| compound | symmetry | system | theory | remark | result |
|---|---|---|---|---|---|
| cubic AlSc | Pm-3m, #221 | dissolved In, rich limits from the elemental reference phases or the onset of spontaneous vacancy formation, neglecting secondary compound phases | RPBE on r2SCAN geometries | the same calculation in r2SCAN missed its lab check; this route is in doubt | equilibrium activation energy for diffusion by the Sc vacancy mechanism, relative to its most stable site (Sc-rich limit) 4.07 eV; equilibrium activation energy Q for diffusion via Al vacancies in the Sc-rich limit, measured from its lowest-energy site 2.72 eV; equilibrium activation energy Q for diffusion via Sc vacancies in the Al-rich limit, measured from its lowest-energy site 1.47 eV; equilibrium activation energy for diffusion by the Al vacancy mechanism, relative to its most stable site (Al-rich limit) 3.58 eV |
| TiN | Fm-3m | adsorbed atomic O on the (100) surface, unreconstructed, with the step along [010], on the vicinal (501) surface with terraces 10.5 Å wide, one O per 8.4 Å of step, with O at the step, bonded to 1 N of the step's foot, 1 Ti of the terrace and 1 Ti of the step's foot | GGA-PBEsol | not checked against measurements; on a coarse k-mesh; may be a saddle | energy above the most favorable binding site at the step 3.34 eV |